Computed values

Calculations on ZnIn2SnO6 [#146] with r2SCAN yield a lattice thermal conductivity along the a axis at 300 K from the Boltzmann transport equation with r2SCAN of 7.07 W/mK, a κ_lat,b (300 K, BTE, r2SCAN) of 7.07 W/mK, a lattice contribution to the c-axis thermal conductivity at 300 K from Boltzmann transport theory at the r2SCAN level of 6.75 W/mK, a thermal-conductivity-weighted median phonon mean free path at 300 K from r2SCAN BTE calculations of 58.2 nm, an isotropic average of the lattice thermal conductivity tensor at 300 K without isotopic disorder (phonon Boltzmann equation, r2SCAN meta-GGA) of 7.01 W/mK and a four-phonon (4ph) share of scattering among the phonons responsible for heat transport at 300 K from the Peierls–Boltzmann equation in r2SCAN of 8.4 %.

Calculations on Ba3SiO5 [#140] with DD-RSH-CAM with spin-orbit coupling yield a computed DD-RSH-CAM minimum direct gap minus fundamental gap of 0.03 eV.

With anisotropic Eliashberg theory in r2SCAN, we obtain for Ca3Cu3Ga8 [Immm] a r2SCAN superconducting critical temperature from the anisotropic Eliashberg equations with any spin–orbit coupling (SOC) correction applied of 0.0 K.

With r2SCAN+rVV10, we obtain for ordered Cd0.5Zn0.5Te0.75Se0.25 [#5] a max. principal κL (300 K, BTE, r2SCAN) of 4.76 W/mK.

Calculations on RhNbO4 [#12] with r2SCAN yield a net magnetic moment μ of 0.0 μB/atom.

Calculations on La2O2(O2) [#12] with r2SCAN yield a calculated density of 6.10 g/cm³, a formation energy with respect to competing phases of -67 meV per atom and a cohesive energy of the solid of 6.35 eV atom⁻¹.

With BSE on r2SCAN, we obtain for NaPdPS4 [I4/mcm] a P K-edge linear dichroism of 0.60 Mb and an energy of the first P K-edge peak below the conduction band minimum (BSE) of -0.1 eV.

With r2SCAN, we obtain for a triclinic BiNbO4(001) slab an E_surf of 0.6 J/m2.

Calculations on SrMg2O3 [#71] with Boltzmann equation in the hybrid HSE06 yield an off-diagonal share of the lattice thermal conductivity at 300 K in an HSE06 BTE calculation of 3.62 %, a ratio of largest to smallest principal lattice thermal conductivity at 300 K from the phonon Boltzmann equation at the HSE06 level of 1.46, a phonon thermal conductivity κph in the direction where it is lowest, from the Boltzmann equation with HSE06 at 300 K of 8.67 W/mK, a HSE06-BTE average phonon linewidth normalized by frequency at 300 K of 2.17 %, a HSE06-BTE ⟨κl⟩ at 300 K of 10.29 W/mK and a κl,avg (HSE06, T = 300 K, grain size 20 nm) of 5.4 W/mK.

Calculations on La2Sc2O5 [#74] with r2SCAN yield a formation enthalpy of -3.5 eV atom⁻¹.

Calculations on Sb5Se8 [#216] with r2SCAN+rVV10 yield a V/N of 31 Å^3/atom.

Calculations on rhombohedral Sb2Te3 with r2SCAN's bands fitted to HSE06's (with spin-orbit coupling) yield an E_CBM − E_VBM of the bands used (HSE06+SOC) of 0.07 eV.

With r2SCAN, we obtain for TiGeO4 [I41md] (temperature: 300, grain: 20) a max. principal κL (300 K, BTE, r2SCAN) of 7.77 W/mK, an isotropic average of the lattice thermal conductivity tensor at 300 K without isotopic disorder (phonon Boltzmann equation, r2SCAN meta-GGA) of 7.51 W/mK, a four-phonon (4ph) share of scattering among the phonons responsible for heat transport at 300 K from the Peierls–Boltzmann equation in r2SCAN of 12.6 %, a thermal-conductivity-weighted median phonon mean free path at 300 K from r2SCAN BTE calculations of 8.1 nm, a lattice thermal conductivity along the a axis at 300 K from the Boltzmann transport equation with r2SCAN of 7.77 W/mK and a κ_lat,b (300 K, BTE, r2SCAN) of 7.77 W/mK.

With r2SCAN+rVV10, we obtain for SnTe5 [#5] a calculated density of 6.53 g/cm³, a formation energy with respect to competing phases of 60 meV per atom, a cohesive energy of the solid of 2.70 eV atom⁻¹ and a N(EF) of 0.47 per eV per atom.

With Boltzmann equation in r2SCAN, we obtain for ordered Mg0.4Hg0.2Zn0.4Se [#119] a fractional contribution of intermode tunnelling to κph at T = 300 K from the phonon Boltzmann equation in r2SCAN of 6.00 %, a ratio of the largest to the smallest principal lattice thermal conductivity at 300 K calculated with r2SCAN of 3.66, a lattice thermal conductivity along the least conductive direction at 300 K (r2SCAN) of 0.79 W/mK, a mean phonon Γ/ω (r2SCAN, 300 K) of 3.7 % and an average κL at 300 K (BTE, r2SCAN) of 2.20 W/mK.

With r2SCAN, we obtain for ZnMnSnO4 [P4122] a V/N of 12 Å^3/atom.